crystal & space group & method & shear modulus of elasticity [GPa] & Young's modulus [GPa] \\
\hline
MoReN & P63mc & r2SCAN meta-GGA & 208 & 527 \\
Li2PSSc & P-3m1 & r2SCAN meta-GGA & 46 & 111 \\
NiPdSi & P-62m & r2SCAN meta-GGA & 69.7 & 188 \\
B4Mo2TaV & Amm2 & r2SCAN meta-GGA & 214.6 & 522 \\
Hf2VN3 & Immm & r2SCAN meta-GGA & 169 & 417 \\
GaLaPt & P-62m & r2SCAN meta-GGA & 34 & 92 \\
H2Mg8O9 & Cm & r2SCAN+rVV10 & 103 & 248 \\
EuN2Ti & R-3m & r2SCAN meta-GGA & 128 & 314 \\
EuH6Mg2 & P4/mmm & r2SCAN meta-GGA & 26.7 & 67 \\
ClEuF & P4/nmm & r2SCAN meta-GGA & 28 & 72 \\
NiBe7B & R3m & r2SCAN meta-GGA & 77 & 196 \\
Ta3C2 & P63/mmc & r2SCAN meta-GGA & 176 & 439 \\